DFT results

the aqueous cleavage of the Ga-O bond of Ga(OH)2(H2O)-OSi(OH)3 (a cluster model of a silicate of Ga) by HF with H3O⁺, 3 further explicit waters, etchant at 1 mol/L, its parts already together, a path on which the metal first binds the new group
functional: r2SCAN-D4/SMD//B3LYP-D4
remark: this method missed its lab check; the metal has fewer neighbors than in many solids, so may react far more easily than its film; the metal may hold too few waters; ωB97M-V's barriers on metals are below measured ones; forms with a further bridge, which can be much lower, were left out
Gibbs energy barrier at 25 °C (largest rise from the reactants or any minimum reached first): 45.2 kJ/mol
log10 of the Eyring rate per bond in s⁻¹ (25 °C, 1 mol/L of preassociated etchant): 4.9

aqueous SiH(GeH3)(OH)-GeH3 + NH2O⁻ reaction (Si–Ge cleavage, SiGe cluster model), with 3 extra explicit water molecules and 1 M etchant, via an associative route
functional: ωB97M-V/C-PCM//B3LYP-D4
remark: this method missed its lab check; ωB97M-V's barriers for Ge and SiGe are far above those from measured etch rates
Gibbs energy barrier at 25 °C (largest rise from the reactants or any minimum reached first): 37.9 kJ/mol
log10 of the Eyring rate per bond in s⁻¹ (25 °C, 1 mol/L of etchant): 6.1

the aqueous cleavage of the Ge-Ge bond of Ge(OH)3-GeH3 (a cluster model of germanium) by water (helped by H3PO4), 3 further explicit waters, etchant at 1 mol/L, associative path
functional: r2SCAN-D4/SMD//B3LYP-D4
remark: this method missed its lab check; ωB97M-V's barriers for Ge and SiGe are far above those from measured etch rates
Gibbs energy barrier at 25 °C (largest rise from the reactants or any minimum reached first): 149.8 kJ/mol
log10 of the Eyring rate per bond in s⁻¹ (25 °C, 1 mol/L of etchant): -13.4

the aqueous oxidation of the Si-Sb bond of SiF3-SbH2 (a cluster model of antimony-doped silicon) by H2O2, 3 further explicit waters, etchant at 1 mol/L, multistep oxidation
functional: ωB97M-V/C-PCM//B3LYP-D4
remark: this method missed its lab check
Gibbs energy barrier at 25 °C (largest rise from the reactants or any minimum reached first): 61.1 kJ/mol
log10 of the Eyring rate per bond in s⁻¹ (25 °C, 1 mol/L of etchant): 2.1

the aqueous cleavage of the Si-H bond of SiH2(CH3)-H (a cluster model of hydrogen-rich SiC or SiCO) by water, 3 further explicit waters, in pure water, direct path with no adduct
functional: LC-ωPBE-D3(BJ)/SMD//B3LYP-D4
remark: this method missed its lab check
Gibbs energy barrier at 25 °C (largest rise from the reactants or any minimum reached first): 135.6 kJ/mol
log10 of the Eyring rate per bond in s⁻¹ (25 °C, in pure water): -11.0

the aqueous cleavage of the Si-N bond of Si(NH2)2(OH)-NHSiH3 (a cluster model of silicon nitride) by acid hydrolysis with H3O⁺, 6 further explicit waters, etchant at 1 mol/L, associative path
functional: PBE0-D3(BJ)/SMD//B3LYP-D4
remark: this method missed its lab check; probably overstates the barrier, as another protonated group would leave first; ωB97M-V's Si-N barriers are far below those from measured etch rates
Gibbs energy barrier at 25 °C (largest rise from the reactants or any minimum reached first): 59.2 kJ/mol
log10 of the Eyring rate per bond in s⁻¹ (25 °C, 1 mol/L of etchant): 2.4

wet-etch step in which H3PO4 in water breaks the Si-O bond of the SiO2 cluster model Si(OH)3-OSi(OH)3, 2 additional explicit water molecules, 1 M etchant, associative pathway, not the lowest path found
functional: LC-ωPBE-D3(BJ)/SMD//B3LYP-D4
remark: this method missed its lab check
Gibbs energy barrier at 25 °C (largest rise from the reactants or any minimum reached first): 66.0 kJ/mol

bond-breaking attack by aqueous HF, with H3O⁺ present, on the Sn–O bond of the Sn-silicate model cluster SnF3–OSi(OH)3, 3 additional explicit water molecules, 1 M pre-associated etchant, alternative to the lowest pathway found, incoming group binds to the metal first
functional: PBE0-D3(BJ)/SMD//B3LYP-D4
remark: this method missed its lab check; the metal has fewer neighbors than in many solids, so may react far more easily than its film; the metal may hold too few waters; ωB97M-V's barriers on metals are below measured ones; forms with a further bridge, which can be much lower, were left out
Gibbs energy barrier at 25 °C (largest rise from the reactants or any minimum reached first): 52.0 kJ/mol